First-principles data

barium platinum bismuth oxide (BaPtBiO₆) in P312, ε_[11-20] = +1%, uniaxial
functional: DFT-PBEsol
lowest optical phonon at the zone centre (negative if imaginary): 88.90 cm⁻¹

CsRbIn2O2 in Cm
functional: hybrid DFT (HSE06)
lowest optical phonon at the zone centre (negative if imaginary): 46.49 cm⁻¹

AuGeBi in P3m1
functional: PET-OMat-S (machine-learned potential)
remark: doubtful: it relaxed to a cell whose proportions differ from the given one's by over 8%
lowest optical phonon at the zone centre (negative if imaginary): 64.66 cm⁻¹

B₆P₂AsSb₃ in P3m1, biaxially strained by -1.6% in the (10-10) plane
functional: DFT-PBEsol
lowest optical phonon at the zone centre (negative if imaginary): 62.67 cm⁻¹

tin silicide (SnSi₅) in P3m1
functional: DFT (LDA)
lowest optical phonon at the zone centre (negative if imaginary): 70.14 cm⁻¹

Hg₄S₂SeTe in P-4m2
functional: DFT-PBEsol
remark: metallic, and in good metals electrons carry most of the heat; the lattice part leaves out scattering by electrons, so may be too high
lowest optical phonon at the zone centre (negative if imaginary): 15.14 cm⁻¹
mean lattice thermal conductivity at 300 K: 0.483 W/(m K)
lattice thermal conductivity across the c axis at 300 K: 0.546 W/(m K)
lattice thermal conductivity along the c axis at 300 K: 0.357 W/(m K)
mean lattice thermal conductivity at 300 K with a single isotope of each element: 0.484 W/(m K)

BaGa2Te4 in Cccm
functional: hybrid DFT (HSE06)
lowest optical phonon at the zone centre (negative if imaginary): 30.51 cm⁻¹

Pt₂Pd₂Cd intermetallic in Immm
functional: PET-OMat-S (machine-learned potential)
lowest optical phonon at the zone centre (negative if imaginary): 61.95 cm⁻¹

CoPt₃ intermetallic in C2/m, biaxially strained by +2.4% in the (001) plane
functional: MEAM (force field)
lowest optical phonon at the zone centre (negative if imaginary): 99.91 cm⁻¹

SnGe₂S₆ in C2/c, lattice parameters set to SnGe₂Se₆ values
functional: DFT-PBEsol
lowest optical phonon at the zone centre (negative if imaginary): 16.40 cm⁻¹
mean electronic relative permittivity: 5.781
long-wavelength refractive index (mean over directions): 2.404

tin germanide (Sn₅Ge₃) in P1
functional: DFT (r2SCAN)
lowest optical phonon at the zone centre (negative if imaginary): 49.05 cm⁻¹

BiSbTe2Br2 in Pm
functional: rVV10
lowest optical phonon at the zone centre (negative if imaginary): 47.06 cm⁻¹